DFT results

| formula | symmetry | system | method | remark | result |
|---|---|---|---|---|---|
| Lu$_{4}$GeAsSe$_{2}$ | No. 10 | - | DFT-r2SCAN | - | density of states within about 0.2 eV of the Fermi energy 0.203 states/eV per atom |
| HgPt$_{3}$Mg$_{4}$ | No. 123 | - | DFT (LDA) | - | density of states within about 0.2 eV of the Fermi energy 0.297 states/eV per atom |
| SnCu$_{2}$Pd$_{2}$ | No. 12 | - | DFT-PBEsol | - | density of states within about 0.2 eV of the Fermi energy 0.390 states/eV per atom; G$_{Hill}$ 34.66 GPa; VRH Young's modulus 96.91 GPa; Poisson's ratio (Hill) 0.398; longitudinal sound velocity v$_{l}$ (polycrystalline) 4.413 km/s; v$_{t}$ (polycrystal) 1.816 km/s |
| NiRhTa$_{4}$ | No. 97 | - | SOGGA11 | - | density of states within about 0.2 eV of the Fermi energy 0.875 states/eV per atom |
| Ti2MnRh2AuGa2 | P-4m2 | - | DFT-r2SCAN | - | density of states within about 0.2 eV of the Fermi energy 0.397 states/eV per atom; G$_{Hill}$ 65.44 GPa; VRH Young's modulus 176.7 GPa; elastic tensor component C$_{11}$ 295.2 GPa; elastic tensor component C$_{12}$ 119.1 GPa; elastic tensor component C$_{13}$ 178.7 GPa |
| Fe6BSi2 | P-62m | - | DFT-r2SCAN | - | density of states within about 0.2 eV of the Fermi energy 0.378 states/eV per atom; spin polarisation near the Fermi level -50.90 %; G$_{Hill}$ 104.4 GPa; VRH Young's modulus 267.6 GPa; elastic tensor component C$_{11}$ 344.2 GPa; elastic tensor component C$_{12}$ 156.3 GPa |
| Ga$_{2}$Pd$_{4}$Mg$_{3}$ | No. 164 | +2.4% (0001) biaxial strain | SOGGA | - | density of states within about 0.2 eV of the Fermi energy 0.371 states/eV per atom; mean in-plane normal stress in the tension-positive convention 5.444 GPa |
| Ni$_{3}$IrZr$_{2}$Si$_{4}$ | No. 115 | +1% (001) biaxial strain | DFT (LDA) | - | density of states within about 0.2 eV of the Fermi energy 0.392 states/eV per atom |
| Ag$_{2}$LiPt$_{5}$ | No. 139 | -1.5% (001) biaxial strain | DFT-PBEsol | - | density of states within about 0.2 eV of the Fermi energy 0.631 states/eV per atom; E(ε) − E(0) 6.023 meV per atom; mean in-plane normal stress in the tension-positive convention -4.316 GPa |
| InAu$_{5}$ | No. 155 | - | r2SCAN+rVV10 | - | density of states within about 0.2 eV of the Fermi energy 0.280 states/eV per atom |
| Co$_{5}$Ir | No. 189 | - | BEEF-vdW | - | density of states within about 0.2 eV of the Fermi energy 1.048 states/eV per atom; spin polarisation near the Fermi level -26.91 %; largest local magnetic moment (spin contribution) 1.689 Bohr magnetons; E$_{MAE}$ (easy axis > 0) 1.840 meV per atom; magnetocrystalline anisotropy constant K (K > 0 for an easy axis) 26.72 MJ/m³; orbital magnetic moment μ$_{L}$ of the most magnetic species 0.103 Bohr magnetons |
| Al$_{4}$CuRh$_{2}$ | No. 139 | - | DFT-r2SCAN | - | density of states within about 0.2 eV of the Fermi energy 0.347 states/eV per atom |
| WCo$_{2}$Ge$_{3}$ | No. 115 | - | DFT-HSE06 | - | density of states within about 0.2 eV of the Fermi energy 0.080 states/eV per atom |
| CdTa$_{4}$C$_{2}$As | No. 187 | - | DFT (LDA) | - | density of states within about 0.2 eV of the Fermi energy 0.340 states/eV per atom |
| BiCo$_{2}$MgO$_{6}$ | No. 146 | P = 4 GPa | DFT-PBEsol | - | density of states within about 0.2 eV of the Fermi energy 0.393 states/eV per atom |
| W2Ru5Ni | Amm2 | +2% biaxial strain in the (001) plane, other dimensions held | HSEsol | doubtful: the average over energy may be far from the value at the Fermi level itself, and can even change the other way | density of states within about 0.2 eV of the Fermi energy 0.444 states/eV per atom |